Computed values

compound & space group & system & functional & result \\
\hline
monoclinic lead sulfite & P2$_{1}$/m & +1.2% shear strain between [010] and [100] & r²SCAN & nearest-neighbor distance averaged over all atoms 1.741 Å; shortest S–X distance (X in the first shell) 1.530 Å; longest S bond length in the first coordination shell 1.540 Å \\
monoclinic InCu$_{2}$BaSe$_{3}$S & Cm & -4.5% uniaxial strain along [010], other dimensions held & r²SCAN & nearest-neighbor distance averaged over all atoms 2.493 Å; shortest Ba–X distance (X in the first shell) 3.115 Å; longest Ba bond length in the first coordination shell 3.389 Å \\